Computed values

| Compound | Space group | System | Method | Remark | Result |
|---|---|---|---|---|---|
| clean (10-10) surface of AlN | - | reaction AsH3(g) → AsH2* + H* (dissociative adsorption; AsH2 goes to the Al atom and H to the N atom) at two bonded surface atoms (bare Al and bare N), computational cell spanning 1.23 nm^2 | HSE06-D3(BJ)//r²SCAN+rVV10 | its k-points omit Γ, so the gap may be too wide | calculated pre-reaction bandgap of the thin slab with surface states included 4.17 eV; slab HOMO energy vs. vacuum before reaction -6.33 eV; E_LUMO of the slab vs. vacuum (before the step) -2.16 eV; calculated transition-state bandgap of the thin slab with surface states included 3.87 eV; calculated energy gap of the thin slab including surface states with the products bound to the surface 3.52 eV |
| HfF4(100) | - | ligand transfer F* + Ga(CH3)3 → CH3* + GaF(CH3)2, which hands CH3 to a top Hf atom (originally bonded to 6 F), 1.52 nm² cell | r²SCAN+rVV10 | not checked against measurements | ΔE_ads before reaction (negative if bound) -1.08 eV; reaction energy from the separated reactants to the separated products 0.94 eV; reaction energy from the separated reactants to the adsorbed products, before desorption -1.12 eV; energy change on desorption of the gaseous product 2.06 eV |
| AlN (wurtzite), Ca content 16.7% and Si content 16.7% of cation sites | - | (0001) film under +1% biaxial strain, one quasirandom Al₃₂Ca₈Si₈N₄₈ supercell, lowest of the unconstrained polarization-reversal paths found, 48 f.u. reversed | r2SCAN | not checked against measurements | polarization switching barrier 67.1 meV per formula unit |
| m-zirconium oxide | - | N replacing O, O site type: 3 × Zr at mean 2.09 Å, spin polarization 0 μB at q = +3 and 1 μB at q = +2, metastable minimum used for q = +3 | HISS | one charge is never the lowest (negative U); a lower electronic state was found; the host also self-traps holes; such values missed their lab check | vertical photoionization energy for hole emission from charge state +3 2.59 eV |
| (100)-oriented Si₀.₅Ge₀.₅ with a bare surface (tilted dimers, p(2×2) superstructure) | - | surface Si atom (bonded to 2 Si and Ge, and to O of the adsorbate; 0.7 Å below the adsorbate-free surface's top heavy atom) beside intact adsorbed HCOOH, surface coverage 0.82 nm⁻² | r²SCAN ΔSCF on r²SCAN+rVV10 geometries | one random arrangement of the alloy | E_B(Si 2p3/2) (adsorbate-free surface E_vac = 0, calibrated to one experimental line) 105.09 eV; binding energy offset of the silicon 2p3/2 photoemission peak from the substrate's own peak 0.88 eV; ΔBE_initial(Si 2p3/2) vs. substrate peak 0.66 eV; Si 2p3/2 final-state shift vs. the substrate line 0.22 eV |
| cubic boron phosphide | - | Cr replacing B, net charge -1 per defect, number density 1 x 10^20/cm^3, scattering by free charge carriers excluded | HSE06 (partly with r²SCAN force constants) + T-matrix and Boltzmann transport | the same calculation in r2SCAN missed its lab check on dopants that give free carriers; from a small supercell, whose images affect the defect strongly | lattice thermal conductivity (T = 300 K, boundary mean free path Λ_b = 20 nm) 26.2 W/(m K); lattice thermal conductivity (T = 300 K, boundary mean free path Λ_b = 100 nm) 55.7 W/(m K); lattice thermal conductivity (T = 300 K, boundary mean free path Λ_b = 1000 nm) 95.8 W/(m K) |
| polar orthorhombic (Pca21) Hf0.5Zr0.5O2 with Pr on 6.25% of the cation sites and compensating vacancies on 1.56% of the O sites | - | stress-free, one quasi-random Hf15Zr15Pr2O63 cell, uniform polarization reversal through the tetragonal structure | r²SCAN+rVV10 | this method missed its lab check; the tetragonal structure is distorted; real films switch at far lower fields | intrinsic E_c from the steepest slope of the path (forward) 11.5 MV/cm; E_c,int from the path's maximum slope, backward direction 10.6 MV/cm |
| IrO₂ (iridium dioxide) | P4₂/mnm, #136 | vacancy-mediated Be diffusion, replacing iridium, with an iridium-site vacancy as its partner | PBEsol on r²SCAN geometries | the same calculation in r2SCAN missed its lab check; a structure wasn't relaxed in its final electronic state; a lower path may be missing | E_a for diffusion at constant c_v 3.68 eV |
| AlN (wurtzite), Sr content 8.33% and Zr content 8.33% of cation sites | - | 0 GPa, one Al₄₀Sr₄Zr₄N₄₈ quasirandom supercell, spatially uniform +P to −P switching through P6_3/mmc | LDA | the same calculation in r2SCAN+rVV10 missed its lab check; real films switch at far lower fields | intrinsic E_c from the steepest slope of the path (forward) 30.4 MV/cm; E_c,int from the path's maximum slope, backward direction 24.5 MV/cm |
| amorphous indium zinc oxide with an atomic In:Zn ratio of 1:2 | - | Zn atom (bonded to 4 O; 2.83 Å from the defect) at interstitial H (charge -1; as a hydroxyl; nearest metals Zn at 2.5 Å, Zn at 2.7 Å, In at 2.8 Å, Zn at 2.8 Å and In at 3.1 Å) | r2SCAN | not checked against measurements; a learned potential made the glass; it may ionize in a larger cell; metals trap two of the electrons, and in HSE06 such forms are almost never as stable as charge +1; includes a lasting rearrangement of the glass; without the cell's charged background, about 0.2 eV higher per unit of positive charge; with the core hole its sign may differ | ΔE_B(Zn 1s, initial state) with respect to the pristine-film Zn average 0.26 eV; initial-state contribution to the Zn 1s binding energy shift, referenced to the same atom with no defect present -0.01 eV |
| amorphous In-Ga-Zn oxide (In:Ga:Zn = 1:2:1) | - | Zn atom (bonded to 4 O; 3.73 Å from the defect) at an O vacancy (charge +2; the missing O was bonded to 2 Ga and 2 Zn; nearest metals Ga at 2.1 Å, Zn at 2.2 Å, Zn at 2.5 Å, Ga at 2.6 Å and Ga at 3.4 Å) | r2SCAN | such values missed their lab check; a learned potential made the glass | ⁶⁷Zn C_Q -16.4 MHz; quadrupole asymmetry parameter η 0.83 |
| InSb (F-43m) with Ge on 6.25% of the In sites (9.0×10²⁰ cm⁻³) | - | periodic array of neutral dopants, at the undoped r2SCAN+rVV10 lattice, no spin-orbit coupling | HSE06 on r²SCAN geometries | not checked against measurements; its carriers are neither clearly free nor bound; the conduction band edge is ill-defined | energy shift upon doping of the lowest majority-spin level of the split conduction band minimum -0.391 eV; share of spectral weight held by the lowest level resulting from the splitting of the majority-spin CBM 83 %; doping-induced shift of the second-lowest sublevel of the split conduction band edge (majority spin) 0.994 eV; majority-spin spectral weight of the second-lowest split conduction-band-edge level 14 % |
| non-crystalline In–Ga–Zn oxide with [In]:[Ga]:[Zn] = 4:2:3 | - | O atom (bonded to 2 Ga and 1 Zn; 3.17 Å from the defect) at an O vacancy holding one H (charge -1; as H on metal; the missing O was bonded to 2 In and 2 Zn; nearest metals In at 1.7 Å, In at 2.1 Å, Zn at 2.3 Å, Zn at 2.3 Å and In at 3.2 Å) | LAK on r²SCAN geometries | such values missed their lab check; a learned potential made the glass; metals trap two of the electrons, and in HSE06 such forms are almost never as stable as charge +1; the sign means little, as η is near 1 | ¹⁷O NMR quadrupolar coupling parameter C_Q -4.75 MHz |
| monoclinic hafnium dioxide | P2₁/c, #14 | Sn replacing Hf paired with C replacing O, O site type: 3 × Hf at mean 2.08 Å, spin polarization 0 μB at q = +2 and 1 μB at q = +1, metastable minimum used for q = +2 | HSE06 + one-dimensional multiphonon theory | a lower electronic state was found; one charge is never the lowest (negative U); other routes probably dominate; such values missed their lab check badly, and real capture can be far faster | direct non-radiative multiphonon capture cross-section for electrons at 300 K, defect initially in charge state +2 8.1e-22 cm²; direct non-radiative multiphonon capture cross-section for electrons at 150 K, defect initially in charge state +2 4e-23 cm²; direct non-radiative multiphonon capture cross-section for electrons at 450 K, defect initially in charge state +2 1.6e-20 cm²; electron capture coefficient C_n at 300 K by direct multiphonon capture, initial charge state +2 7.6e-15 cm³/s; thermal activation energy of σ_n near 300 K, electron capture at q = +2 0.17 eV |
| SiO₂ (amorphous, surface OH: 4.1 nm⁻²) | - | gain peak (mostly the umbrella of CH3 bonded to Si) in the infrared difference spectrum (after less before, reacting groups only, field normal to the surface, 20 cm-1 line width) of the step O-H* + SiMe3(NEt2) → O-SiMe2(NEt2)* + CH4, slab model with a cell area of 1.5 nm² | r²SCAN+rVV10 | not checked against measurements; one small patch, and a learned potential made the glass; the product may have lower forms | IR intensity gain per cell, expressed as a single line of equal peak height 24 km/mol |
| HCOOH* dissociation to COOH* + H* on C₂H₅/Ru(10-15) with 5.9 C₂H₅ species/nm² | - | periodic surface cell of 1.35 square nanometres | harmonic transition-state theory on RPBE//rev-vdW-DF2 | the layer has a lower arrangement that the search missed; the search may have missed a lower arrangement of the layer; any barrier to entering the layer is left out | log10(s_r) at 300 °C, with s_r the reactive sticking coefficient without blocking by the layer -20.1 |
| non-crystalline In–Ga–Zn oxide with [In]:[Ga]:[Zn] = 1:4:1 | - | O atom (bonded to 1 In, 2 Ga and 1 Zn; 2.65 Å from the defect) at interstitial H (charge -1; as a hydroxyl; nearest metals Ga at 2.5 Å, In at 2.7 Å, In at 2.8 Å, In at 3.2 Å and Ga at 3.2 Å) | r2SCAN | not checked against measurements; a learned potential made the glass; metals trap two of the electrons, and in HSE06 such forms are almost never as stable as charge +1; without the cell's charged background, about 0.2 eV higher per unit of positive charge; with the core hole its sign may differ | ΔE_B(O 1s, initial state) with respect to the pristine-film O average 0.38 eV; initial-state contribution to the O 1s binding energy shift, referenced to the same atom with no defect present -0.19 eV |
| CCHCC* dissociation to CCCC* + H* on the RuAl(110) surface exposing both Al and Ru | - | - | harmonic transition-state theory on RPBE//rev-vdW-DF2 | - | 200 °C forward rate constant, log10(k/s⁻¹) 1.2; 300 °C forward rate constant, log10(k/s⁻¹) 3.2; 400 °C forward rate constant, log10(k/s⁻¹) 4.7; 300 °C reverse rate constant per site at unit coverages, log10(k/s⁻¹) 5.2 |
| Si₂H₆(ads) → SiH₃SiH₂(ads) + H(ads) on iPr-dad-precovered (0.6 nm⁻²) Co/Si-terminated CoSi(100) | - | 1.56 nm² cell, iPr-dad: 1,4-diisopropyl-1,4-diazabutadiene | harmonic transition-state theory on rev-vdW-DF2 | this method missed its lab check on clean surfaces' barriers | 300 °C reverse rate constant per site at unit coverages, log10(k/s⁻¹) 5.1; log10(s_r) at 300 °C, with s_r the reactive sticking coefficient without blocking by the layer 0.0 |
| amorphous gallium zinc oxide with an atomic Ga:Zn ratio of 2:1 | - | O atom (neighbours Ga at 1.90 Å (which has 4 O), Ga at 1.91 Å (4 O), Ga at 1.92 Å (4 O)), quenched sample no. 7, free of defects, convolved with a 1 eV broadening function, energies calibrated on the observed peak of ZnO | LAK with a full core hole on r²SCAN geometries | not checked against measurements; a learned potential made the glass | cross section at the 1st of 2 maxima in the O K-edge NEXAFS spectrum 1.65 Mb; cross section at the 2nd of 2 maxima in the O K-edge NEXAFS 0.37 Mb |
| bare Pt(111) | - | reacted AlEt3 (split into C2H5Al (on Pt) and 2 × C2H5 (on Pt)), coverage 0.94 per nm² | r²SCAN on r²SCAN+rVV10 geometries | other products may be lower | work function after adsorption 4.69 eV |
| amorphous gallium zinc oxide with an atomic Ga:Zn ratio of 5:1 | - | O atom (bonded to 3 Ga; 2.63 Å from the defect) at an O vacancy holding one H (charge +1; as H on metal; the missing O was bonded to 3 Ga; nearest metals Ga at 1.8 Å, Ga at 2.1 Å, Ga at 2.9 Å, Ga at 3.1 Å and Ga at 3.7 Å) | HSE06 on r²SCAN geometries | such values missed their lab check; a learned potential made the glass; includes a lasting rearrangement of the glass | ¹⁷O NMR quadrupolar coupling parameter C_Q 5.89 MHz |
| pristine tungsten (110) surface | - | one impact of a neutral 50 eV Ar atom, incidence angle 55° from the surface normal, impact parameters 1.26 and 1.01 Å to two top-layer W atoms, slab at 0 K, depth measured from the topmost host atom, positive inward | r²SCAN molecular dynamics | one trajectory, not a mean | ΔPE at 26.1 fs 2.36 eV; ΔPE at 30.4 fs 6.26 eV; ΔPE at 40.1 fs 9.57 eV; ΔPE at 46.3 fs 17.42 eV; ΔPE at 50.8 fs 8.16 eV; ΔPE at 65.3 fs 3.79 eV |
| non-crystalline In–Ga–Zn oxide with [In]:[Ga]:[Zn] = 1:3:6 | - | O atom (bonded to 2 Ga and 1 Zn at 1.84 to 2.04 Å), pristine structure from quench run 6 | r²SCAN with semicore states | such values missed their lab check; a learned potential made the glass | ¹⁷O NMR quadrupolar coupling parameter C_Q 4.71 MHz |
| pristine molybdenum (110) substrate | - | C atom (bonded to 2 H, N and C; C-N 1.47 Å, C-C 1.52 Å; one of 5 alike) of intact adsorbed Hf(NEt2)4, surface coverage 0.65 nm⁻² | r²SCAN ΔSCF on r²SCAN+rVV10 geometries | its lab check passed, but had no case like this | C 1s BE (vs. E_F, one-point calibration to experiment) 285.67 eV |
| diamond cubic silicon | - | vanadium interstitial defect paired with substitutional Au, net magnetization 2 μB (q = 0), 3 μB (q = -1) | HSE06 + one-dimensional multiphonon theory | from an extrapolated curve; other routes probably dominate; such values missed their lab check badly, and real capture can be far faster | direct non-radiative multiphonon capture cross-section for electrons at 300 K, defect initially in charge state 0 4.4e-18 cm²; direct non-radiative multiphonon capture cross-section for electrons at 150 K, defect initially in charge state 0 3.9e-19 cm²; direct non-radiative multiphonon capture cross-section for electrons at 450 K, defect initially in charge state 0 1.6e-17 cm²; electron capture coefficient C_n at 300 K by direct multiphonon capture, initial charge state 0 9e-11 cm³/s; thermal activation energy of σ_n near 300 K, electron capture at q = 0 0.09 eV |
| outward diffusion of O at the Ni/Si-terminated NiSi(010) surface | - | axes b < a < c, the most weakly bound atom of an adsorbed layer of 5.2 O atoms/nm² (3 per cell), with the others left on the surface, from its most stable site up to 2.15 Å deep to that on the surface | rev-vdW-DF2 + harmonic transition-state theory | not checked against measurements; a whole plane shifted sideways, so it may depend on the slab's size; metastable, as a structure with a displaced host atom lies lower; a lower route may have been missed | log₁₀(k/s⁻¹) at 200 °C 9.4; log₁₀(k/s⁻¹) at 300 °C 10.1; log₁₀(k/s⁻¹) at 400 °C 10.5 |
| the third intermediate in the aqueous cleavage of the Si-O bond of SiF-O at a corner of the cube Si8O12, whose other corners bear H (a cluster model of SiO2) by HF2⁻ | - | 3 further explicit waters, etchant at 1 mol/L, associative path; at this point: adduct | ωB97M-V/SMD//B3LYP-D4 | - | Si-O Wiberg bond order (bond to the leaving group) 0.33; intrinsic atomic orbital (IAO) charge on the Si center 1.94 e; net atomic charge of the leaving O from IAO population analysis -0.84 e |
| hexagonal gallium(III) nitride | - | Fe replacing Ga paired with As replacing N, charge +1, spin 2, about C3v symmetry, nucleus: Ga with 4 N at 1.94 to 1.95 Å, 3.25 Å from the atom with the most spin, mean of 6 alike | HSE06 | may be spin-contaminated | nuclear quadrupole coupling constant (NQCC) of gallium-69 -5.72 MHz; η 0.65; net spin within the atom's Voronoi cell 0.010 electrons; s-projected spin magnetization within the atom's PAW sphere 0.002 electrons; p-projected spin magnetization within the atom's PAW sphere 0.006 electrons; N_d↑ − N_d↓ in the atom's PAW sphere 0.004 electrons |
| TiN(111) capped by a complete O layer occupying the sites the next N layer would take, one O in three bearing H | - | band of the symmetric Mo-O stretch of O bonded to Mo (one mode per cell) at the reacting site after the step O-H* + MoO2Cl2 → O-MoO2Cl* + HCl, slab model with a cell area of 0.9 nm² | r²SCAN+rVV10 | an idealized termination; the product may have lower forms | average interatomic distance in the bonds that stretch 1.703 Å; bond-parallel Cartesian force constant k_∥ between the two bonded atoms 45.5 eV/Å² |
| an O vacancy with added H near the interface of amorphous ZrO2 on amorphous Al2O3 | - | 1.9 Å into the amorphous Al2O3 from interface 1 | r2SCAN | one site in one model; one charge is only metastable; the passivant doesn't stay bonded at the defect; includes a wider rearrangement of the stack; the same calculation in HSE06 missed its lab check | (+3/+2) charge transition level above the VBM of amorphous ZrO₂ 4.19 eV |
| intragranular diffusion of Si in bulk Cu | - | - | PBEsol | the same calculation in r2SCAN missed its lab check | diffusion activation energy Q, including any defect formation 1.87 eV |